First-principles data

According to r²SCAN, F12 Li4 Nb1 Sn1 (space group C2/m) has a Li2SnF6–Li2NbF6 mixing energy (P-31m endmembers as reference) of 1.476 meV atom⁻¹.